DFT results

Crystal & System & Theory & Remark & Initial-state O 1s binding-energy shift (relative to its element's mean in the defect-free film) [eV] & Initial-state O 1s binding-energy shift (relative to the same atom without the defect) [eV] \\
\hline
amorphous InGaZnO4 & O atom (bonded to 3 Ga; 3.35 Å from the defect) at interstitial H (charge -1; as H on metal; nearest metals In at 1.8 Å, Zn at 2.0 Å, Ga at 2.9 Å, Ga at 3.0 Å and Ga at 3.2 Å) & r²SCAN & not checked against measurements; a learned potential made the glass; usually not the lowest form at this charge; includes a lasting rearrangement of the glass; without the cell's charged background, about 0.2 eV higher per unit of positive charge; with the core hole its sign may differ & 0.26 & -0.04 \\